Calculations on Al<sub>2</sub>NiSr (No. 63) with PBEsol yield a lowest zone-center optical phonon frequency (negative if imaginary) of 82.43 cm^-1. Calculations on Pd6Sb2P (P-62m) with PET-MAD-S 1.6 (machine-learned potential) yield a lowest zone-center optical phonon frequency (negative if imaginary) of 71.67 cm^-1. Calculations on Sr2RhZn (R3m) with PBEsol yield a lowest zone-center optical phonon frequency (negative if imaginary) of 76.40 cm^-1. Calculations on Ag2GeSiS4 (Pmn21) with PET-OMAD-S (machine-learned potential) yield a lowest zone-center optical phonon frequency (negative if imaginary) of 38.68 cm^-1.